Calculations on hexagonal La2Ni3Ge (P-6m2, no. 187) ((0001) in-plane biaxial strain of -0.5%) with GGA-PBEsol yield a density of states within about 0.2 eV of the Fermi level of 0.683 states/eV per atom, an energy relative to the unstrained cell of 0.518 meV/atom and a mean in-plane stress, positive in tension of -0.916 GPa.
With DFT-LDA, we obtain for trigonal V2MoS5Te (P3m1, no. 156) (cell parameters taken from W2MoS5Te) a density of states within about 0.2 eV of the Fermi level of 0.553 states/eV per atom, a spin polarisation near the Fermi level of -31.72 % and a largest spin moment on one atom of 0.611 μB.
With r²SCAN, we obtain for SrAgIrGe2 (I-4m2) a density of states within about 0.2 eV of the Fermi level of 0.498 states/eV per atom, a Drude plasma energy (mean over directions) of 4.768 eV, a Drude plasma energy (in the basal plane) of 4.772 eV, a Drude plasma energy (along c) of 4.761 eV, a resistivity times mean free path, ρλ (mean over directions) of 14.19 10⁻¹⁶ Ω m² and a resistivity times mean free path, ρλ (in the basal plane) of 13.65 10⁻¹⁶ Ω m².
Calculations on tetragonal Cd4SnS5 (I4/mmm, no. 139) (pressurized to 0.5 GPa) with rev-vdW-DF2 yield a density of states within about 0.2 eV of the Fermi level of 0.113 states/eV per atom.
Calculations on cubic Hf3TiN (Pm-3m, no. 221) with MVS yield a density of states within about 0.2 eV of the Fermi level of 0.860 states/eV per atom.
Calculations on tetragonal Ag2CuSiTe4 (I-42m, no. 121) (+3% strain applied along the [001] axis) with HSE yield a density of states within about 0.2 eV of the Fermi level of 0.386 states/eV per atom, an energy relative to the unstrained cell of 2.412 meV/atom and a uniaxial stress, positive in tension of 0.982 GPa.
Calculations on tetragonal BaAu2Sn2 (I4/mmm, no. 139) with WC yield a density of states within about 0.2 eV of the Fermi level of 0.465 states/eV per atom.
With GGA-PBEsol, we obtain for rhombohedral GaAl2Ge (R3m, no. 160) a density of states within about 0.2 eV of the Fermi level of 0.277 states/eV per atom, a mean Fermi velocity of 10.03 10⁵ m/s, a Drude plasma energy (mean over directions) of 6.712 eV, a Drude plasma energy (in the basal plane) of 6.776 eV, a Drude plasma energy (along c) of 6.582 eV and a resistivity times mean free path, ρλ (mean over directions) of 12.66 10⁻¹⁶ Ω m².
With HSE12s, we obtain for tetragonal TiVGe (I4/mmm, no. 139) a density of states within about 0.2 eV of the Fermi level of 0.440 states/eV per atom.
With HSE, we obtain for cubic InGa2Sn (Fm-3m, no. 225) (remark: doubtful) a density of states within about 0.2 eV of the Fermi level of 0.603 states/eV per atom.
Calculations on TaNi5 (P-62m) (-3% uniaxial strain along [0001]) with OFR2 (remark: doubtful: the average over energy may be far from the value at the Fermi level itself, and can even change the other way) yield a density of states within about 0.2 eV of the Fermi level of 0.740 states/eV per atom.
Calculations on cubic Hf3Pb (Pm-3m, no. 221) with r²SCAN+SOC yield a density of states within about 0.2 eV of the Fermi level of 0.854 states/eV per atom.
Calculations on tetragonal CoCu5 (P4/mmm, no. 123) (+2.25% strain applied along the [001] axis) with PBEsol+SOC yield a density of states within about 0.2 eV of the Fermi level of 0.588 states/eV per atom, a largest spin moment on one atom of 1.643 μB and a largest orbital moment on one atom, in size of 0.098 μB.
With DFT-LDA, we obtain for V2TaSi2 (P4/mbm) (remark: doubtful: the average over energy may be far from the value at the Fermi level itself, and can even change the other way) a density of states within about 0.2 eV of the Fermi level of 0.813 states/eV per atom.
With SCAN, we obtain for orthorhombic Ta2Mo2CN3 (Pmm2, no. 25) a density of states within about 0.2 eV of the Fermi level of 0.340 states/eV per atom.
Calculations on Mg2RuSn (P63/mmc) (on the lattice of Mg2RuGa) with HSE12s yield a density of states within about 0.2 eV of the Fermi level of 0.491 states/eV per atom.